Computed values

SrScCuTe3 (space group P21/m), (010) surface, 10.5 Å film; hybrid DFT (HSE06); calculated E_g: 1.35 eV
V12AlGaN2 (space group R-3, #148); SevenNet-0 (machine-learned potential); ΔH_mix relative to V6GaN (R-3) and V6AlN (R-3): -1.924 meV/atom
AgZn4 (space group Immm, #71); DFT-PBEsol; DOS near E_F (about ±0.2 eV): 0.242 states/eV per atom
CsAlSe2 (space group C2/c, #15); PBEsol+D3 (remark: doubtful: it includes the strain energy of another functional's geometry); formation energy per atom: -1.28 eV atom⁻¹
GaAl6As6Sb (space group Cm), neutral As vacancy (site 4 of 6), 42-atom cell; hybrid DFT (HSE06); calculated largest energy gap near the Fermi level: 0.419 eV; calculated occupied-unoccupied gap: 0.000 eV
ZnP2 (space group Pna2_1, #33), (010) surface plane, film 5.1 angstroms in thickness; HISS (remark: doubtful); WF: 5.09 eV
Hf3ZrFe4 (space group P4/mmm, #123), (110) surface plane, film 4.4 angstroms in thickness; hybrid DFT (HSE06) (remark: doubtful: it includes the strain energy of another functional's geometry); surface energy per unit area: 1.62 J m⁻²
beta-WSi2, zirconium substituting for tungsten, x_Zr = 11.1%; DFT-PBEsol; calculated occupied-unoccupied gap: 0.000 eV
CsBiSTe (space group R3m); DFT-PBEsol; CBM effective mass: 0.16 m_e
LiCaSb (space group Pnma), (001) surface, 8.2 Å film; DFT (r2SCAN); surface energy per unit area: 0.76 J m⁻²
LaAuGaAl2 (space group Imm2, #44), (100) surface plane, film 6.5 angstroms in thickness; DFT (r2SCAN); WF: 3.89 eV
MgZrRuRh (space group F-43m), (110) surface, 6.7 Å film; DFT-PBEsol; surface energy per unit area: 2.07 J m⁻²